First-principles data

When Al3GaAs4 [P-43m] is calculated with DFT-LDA, the K0 is 74 GPa.